1. near-interface V_N, Si3N4 on the polar faces of GaN, 1.4 Å into the GaN from interface 1, the Ga face, (0001), of GaN against Si3N4, total charge +1, reaction: the N vacancy + H2 → 2 H on its cations: r2SCAN + transition-state theory with a kT/h prefactor (remark: one path at one site in one model; not checked against measurements) log10 of the zero-point-corrected reverse rate per second (at 125 °C) -12.5, log10 of the zero-point-corrected reverse rate per second (at 400 °C) -1.9
2. normal near-interface C-C bond in model 4 of the polar-face SiO2/4H-SiC stack, 1.1 Å into the 4H-SiC from interface 1, the Si face, (0001), of 4H-SiC against SiO2, total charge +1, reaction: among the atoms of C-H-C, a step that breaks C-H and forms C-C and O-H: HISS + transition-state theory with a kT/h prefactor (remark: one path at one site in one model; a more direct path may be much lower; the products have a lower arrangement; not checked against measurements) log10 of the zero-point-corrected reverse rate per second (at 125 °C) -4.7, log10 of the zero-point-corrected reverse rate per second (at 400 °C) 2.7
3. a regular O atom near the interface of amorphous Al2O3 on amorphous InGaZn4O7, 6.4 Å into the amorphous InGaZn4O7 from interface 1, total charge +1, reaction: O-H → H on another O, sought towards the channel's middle: HISS + transition-state theory with a kT/h prefactor (remark: one path at one site in one model; the products have a lower arrangement; not checked against measurements) log10 of the zero-point-corrected reverse rate per second (at 125 °C) 9.7, log10 of the zero-point-corrected reverse rate per second (at 400 °C) 11.2
4. an O vacancy near the interface of amorphous Al2O3 on bixbyite In2O3(001), 7.2 Å into the bixbyite In2O3 from interface 2, total charge 0, reaction: the O vacancy + H2 → 2 H on its cations: HISS + transition-state theory with a kT/h prefactor (remark: one path at one site in one model; an end point may not be fully relaxed; not checked against measurements) log10 of the zero-point-corrected reverse rate per second (at 125 °C) -6.5, log10 of the zero-point-corrected reverse rate per second (at 400 °C) 1.7
5. vacant O site near the boundary between non-crystalline HfO2 and non-crystalline InGa3Zn2O8, 5.5 Å into the amorphous HfO2 from interface 2, total charge 0, reaction: the O vacancy + H2 → 2 H on its cations: RPBE + transition-state theory with a kT/h prefactor (remark: one path at one site in one model; the H2 is bound to the site; may include a change elsewhere in the stack; more than one step, with one saddle converged; a lower spin state wasn't relaxed; not checked against measurements) log10 of the zero-point-corrected reverse rate per second (at 125 °C) -9.3, log10 of the zero-point-corrected reverse rate per second (at 400 °C) 0.0
6. Ge dangling bond back-bonded to two Ge and one O near the SiO2/Ge(001) interface, 0.6 Å into the Ge from interface 1, total charge 0, reaction: Ge• + H2O → Ge-OH + H: r2SCAN + transition-state theory with a kT/h prefactor (remark: one path at one site in one model; the bonds that change differ from those named; the released atom ends up bonded, not free; not checked against measurements) log10 of the zero-point-corrected reverse rate per second (at 125 °C) 10.7, log10 of the zero-point-corrected reverse rate per second (at 400 °C) 11.8
7. an O vacancy near the interface of orthorhombic Hf0.5Zr0.5O2(100) on amorphous SiO2, 1.8 Å into the orthorhombic Hf0.5Zr0.5O2 from interface 2, total charge +1, reaction: H in the O vacancy → the vacancy + H on a nearby anion: r2SCAN + transition-state theory with a kT/h prefactor (remark: one path at one site in one model; an end point may not be fully relaxed; not checked against measurements) log10 of the zero-point-corrected reverse rate per second (at 125 °C) 3.9, log10 of the zero-point-corrected reverse rate per second (at 400 °C) 7.8
8. ordinary In–O bond in the vicinity of the interface of amorphous Al2O3 on amorphous InGaZnO4, 3.3 Å into the amorphous InGaZnO4 from interface 2, total charge 0, reaction: In-O + HF → In-F + H-O: r2SCAN+rVV10 + transition-state theory with a kT/h prefactor (remark: one path at one site in one model; more than one step, with one saddle converged; not checked against measurements) log10 of the zero-point-corrected reverse rate per second (at 125 °C) 3.6, log10 of the zero-point-corrected reverse rate per second (at 400 °C) 7.6
9. a regular Ge-Ge bond near the interface of nitrided GeO2 on Ge(001), 1.1 Å into the Ge from interface 2, total charge +1, reaction: Ge-H-Ge → Ge-Ge + H on a nearby anion: HISS + transition-state theory with a kT/h prefactor (remark: one path at one site in one model; the products have a lower arrangement; not checked against measurements) log10 of the zero-point-corrected reverse rate per second (at 125 °C) -19.8, log10 of the zero-point-corrected reverse rate per second (at 400 °C) -6.2
10. vacant O site near the boundary between non-crystalline Al2O3 and non-crystalline SiO2, 0.5 Å into the amorphous SiO2 from interface 1, total charge +1, reaction: H in the O vacancy → the vacancy + H on a nearby anion: HSE06 + transition-state theory with a kT/h prefactor (remark: one path at one site in one model; more than one step, with one saddle converged; the products have a lower arrangement; not checked against measurements) log10 of the zero-point-corrected reverse rate per second (at 125 °C) 9.5, log10 of the zero-point-corrected reverse rate per second (at 400 °C) 11.1
11. a Ga dangling bond (backed by two As and one O) near the interface of Al2O3 on Ga-terminated GaAs(001), 0.8 Å into the GaAs from interface 1, the upper cation-terminated (001) face of GaAs against Al2O3, total charge +1, reaction: Ga-H + H in a bond of the channel → bare Ga + H2: HSE06 + transition-state theory with a kT/h prefactor (remark: one path at one site in one model; the bonds that change differ from those named; not checked against measurements) log10 of the zero-point-corrected reverse rate per second (at 125 °C) 0.2, log10 of the zero-point-corrected reverse rate per second (at 400 °C) 5.6
12. vacant O site near the boundary between non-crystalline HfO2 and non-crystalline In2O3, 0.7 Å into the amorphous HfO2 from interface 2, total charge 0, reaction: the O vacancy + H2 → 2 H on its cations: HSE06 + transition-state theory with a kT/h prefactor (remark: one path at one site in one model; the H2 is bound to the site; may include a change elsewhere in the stack; not checked against measurements) log10 of the zero-point-corrected reverse rate per second (at 125 °C) 0.5, log10 of the zero-point-corrected reverse rate per second (at 400 °C) 5.8
13. vacant O site near the boundary between non-crystalline SiO2 and non-crystalline InGaZnO4, 6.4 Å into the amorphous InGaZnO4 from interface 1, total charge 0, reaction: the O vacancy + H2 → 2 H on its cations: HSE06 + transition-state theory with a kT/h prefactor (remark: one path at one site in one model; not checked against measurements) log10 of the zero-point-corrected reverse rate per second (at 125 °C) -3.5, log10 of the zero-point-corrected reverse rate per second (at 400 °C) 3.4
14. a Si dangling bond (backed by three O) near the interface of SiO2 on Si0.5Ge0.5(001) strained to Si, 3.6 Å into the amorphous SiO2 from interface 2, total charge 0, reaction: Si• + H2O → Si-OH + H: HSE06 + transition-state theory with a kT/h prefactor (remark: one path at one site in one model; an end point may not be fully relaxed; more than one step, with one saddle converged; the path dips below its end; not checked against measurements) log10 of the zero-point-corrected reverse rate per second (at 125 °C) 2.6, log10 of the zero-point-corrected reverse rate per second (at 400 °C) 7.1
15. C dangling bond back-bonded to three Si atoms near the Al2O3/4H-SiC(0001) interface, 0.9 Å into the 4H-SiC from interface 2, the C face, (000-1), of 4H-SiC against Al2O3, total charge 0, reaction: C• + H2 → C-H + H: RPBE + transition-state theory with a kT/h prefactor (remark: one path at one site in one model; the released atom ends up bonded, not free; the products have a lower arrangement; no saddle lies above both ends; the same calculation in HSE06 missed its lab check) log10 of the zero-point-corrected reverse rate per second (at 125 °C) 9.9, log10 of the zero-point-corrected reverse rate per second (at 400 °C) 11.4
16. vacant O site near the boundary between non-crystalline HfO2 and non-crystalline InGaZn4O7, 0.6 Å into the amorphous InGaZn4O7 from interface 1, total charge 0, reaction: the O vacancy + H2 → 2 H on its cations: r2SCAN+rVV10 + transition-state theory with a kT/h prefactor (remark: one path at one site in one model; the H2 is bound to the site; the products have a lower arrangement; not checked against measurements) log10 of the zero-point-corrected reverse rate per second (at 125 °C) -3.5, log10 of the zero-point-corrected reverse rate per second (at 400 °C) 3.4
17. (001) silicon with a Si4O5N2 overlayer, Si dangling bond (backed by three Si, a model of the Pb1 centre) near the interface, 1.0 Å into the Si from interface 2, total charge +1, reaction: Si-H + H in a bond of the channel → bare Si + H2: HSE06 + transition-state theory with a kT/h prefactor (remark: one path at one site in one model; the H2 is bound to the site; this method missed its lab check) log10 of the zero-point-corrected reverse rate per second (at 125 °C) 7.6, log10 of the zero-point-corrected reverse rate per second (at 400 °C) 10.0
18. •N≡Ga3 center near the interface of SiO2 on GaN(1-100), 0.8 Å into the GaN from interface 1, total charge 0, reaction: N• + H2 → N-H + H: r2SCAN+rVV10 + transition-state theory with a kT/h prefactor (remark: one path at one site in one model; the products have a lower arrangement; not checked against measurements) log10 of the zero-point-corrected reverse rate per second (at 125 °C) 8.0, log10 of the zero-point-corrected reverse rate per second (at 400 °C) 10.3
19. an N dangling bond (backed by three Ga) near the interface of Si3N4 on the polar faces of Al0.25Ga0.75N, 0.9 Å into the Al0.25Ga0.75N from interface 2, the N face, (000-1), of Al0.25Ga0.75N against Si3N4, total charge 0, reaction: N• + H2 → N-H + H: r2SCAN + transition-state theory with a kT/h prefactor (remark: one path at one site in one model; the released atom ends up bonded, not free; not checked against measurements) log10 of the zero-point-corrected reverse rate per second (at 125 °C) 1.2, log10 of the zero-point-corrected reverse rate per second (at 400 °C) 6.2
20. Si dangling bond back-bonded to two Si and one O near the HfO2/Si(001) interface, 0.4 Å into the Si from interface 1, the upper (001) face of Si against HfO2, total charge 0, reaction: Si• + HF → Si-F + H: r2SCAN+rVV10 + transition-state theory with a kT/h prefactor (remark: one path at one site in one model; the released atom ends up bonded, not free; an end point may not be fully relaxed; more than one step, with one saddle converged; not checked against measurements) log10 of the zero-point-corrected reverse rate per second (at 125 °C) -4.6, log10 of the zero-point-corrected reverse rate per second (at 400 °C) 2.8
21. Si DB with three O nearest neighbours near the Si(001)/SiO2 interface (model #2), 2.6 Å into the amorphous SiO2 from interface 1, total charge 0, reaction: Si• + H2 → Si-H + H: r2SCAN + transition-state theory with a kT/h prefactor (remark: one path at one site in one model; the products have a lower arrangement; the same calculation in HSE06 missed its lab check) log10 of the zero-point-corrected reverse rate per second (at 125 °C) 10.7, log10 of the zero-point-corrected reverse rate per second (at 400 °C) 11.8
22. a Si dangling bond (backed by one Ge, one O and one Si) near the interface of HfO2/SiO2 on Si0.5Ge0.5(001) strained to Si, 0.4 Å into the Si0.5Ge0.5 from interface 4, the lower (001) face of Si0.5Ge0.5 against SiO2, total charge +1, reaction: Si-H + H on an anion → bare Si + H2: HISS + transition-state theory with a kT/h prefactor (remark: one path at one site in one model; the same calculation in HSE06 missed its lab check) log10 of the zero-point-corrected reverse rate per second (at 125 °C) 3.7, log10 of the zero-point-corrected reverse rate per second (at 400 °C) 7.7
23. Si dangling bond with two Ge back bonds and one O back bond near the interface between a HfO2/SiO2 stack and Si0.75Ge0.25(001) strained to the Si lattice constant, 0.4 Å into the Si0.75Ge0.25 from interface 4, the lower (001) face of Si0.75Ge0.25 against SiO2, total charge -1, reaction: Si-H → bare Si + H in a nearby bond: r2SCAN + transition-state theory with a kT/h prefactor (remark: one path at one site in one model; the bonds that change differ from those named; the same calculation in HSE06 missed its lab check) log10 of the zero-point-corrected reverse rate per second (at 125 °C) 6.2, log10 of the zero-point-corrected reverse rate per second (at 400 °C) 9.2
24. vacant O site near the boundary between non-crystalline HfO2 and non-crystalline In3GaZn2O8, 2.9 Å into the amorphous In3GaZn2O8 from interface 1, total charge +1, reaction: H in the O vacancy → the vacancy + H on a nearby anion: HSE06 + transition-state theory with a kT/h prefactor (remark: one path at one site in one model; the products have a lower arrangement; not checked against measurements) log10 of the zero-point-corrected reverse rate per second (at 125 °C) 4.0, log10 of the zero-point-corrected reverse rate per second (at 400 °C) 7.8